Simulation summary

r²SCAN+U predicts that Na2CoGeO4 (Pc) has a bulk modulus of 77 GPa.
r2SCAN predicts that chalcopyrite MgSnP2 has a bulk modulus of 63 GPa.
r2SCAN gives Sn(PO4)F (Pnma, No. 62) a bulk modulus of 66 GPa.
r²SCAN+rVV10 predicts that ZrAsSe (C2/m, No. 12) has a bulk modulus of 108 GPa.
r²SCAN+rVV10 predicts that the rubidium copper sulfide RbCu3S2 (C2/m, No. 12) has a bulk modulus of 53 GPa.
r2SCAN gives K5La4Si4O16F (I-4, No. 82) a bulk modulus of 92 GPa.
r2SCAN gives CaAl2S4 (Fddd) a bulk modulus of 48 GPa.
r²SCAN+rVV10 predicts that the cadmium zinc selenide CdZn4Se5 (R3m, No. 160) has a bulk modulus of 64 GPa.
r²SCAN+rVV10 gives Ti3BeP2 (Pnma) a bulk modulus of 167 GPa.
r²SCAN+rVV10 predicts that BeAl2SiN4 (Pc) has a bulk modulus of 223 GPa.
r2SCAN gives LiSbO3 (R-3, No. 148) a bulk modulus of 81 GPa.
r2SCAN gives intermetallic ZrCd (P4/mmm, No. 123) a bulk modulus of 93 GPa.
r2SCAN predicts that ScHf3 (P63/mmc) has a bulk modulus of 95 GPa.
r²SCAN+rVV10 predicts that CuPt-ordered InGaP2 (R3m) has a bulk modulus of 78 GPa.
r2SCAN gives intermetallic CrPt5 (Cmmm, No. 65) a bulk modulus of 245 GPa.
r2SCAN gives La2Ni2Si2C (C2/m, No. 12) a bulk modulus of 96 GPa.
r2SCAN gives the barium tantalum oxide Ba8Ta7O24 (P-3m1, No. 164) a bulk modulus of 147 GPa.
r2SCAN predicts that the hafnium zirconium nitride HfZr4N5 (R-3m, No. 166) has a bulk modulus of 261 GPa.
r²SCAN+U gives the magnesium vanadium oxide Mg9V10O24 (P-1, No. 2) a bulk modulus of 171 GPa.
r2SCAN predicts that langasite-type La3Ga5SnO14 has a bulk modulus of 138 GPa.
r2SCAN gives intermetallic Ti4TaV (C2/m, No. 12) a bulk modulus of 117 GPa.
r2SCAN gives NaAl(CO3)(OH)2 (Imma, No. 74) a bulk modulus of 61 GPa.
r2SCAN gives Tl2Ba2CuO6 (I4/mmm) a bulk modulus of 82 GPa.
r²SCAN+U predicts that the strontium iron oxide Sr4Fe3O10 (I4/mmm, No. 139) has a bulk modulus of 145 GPa.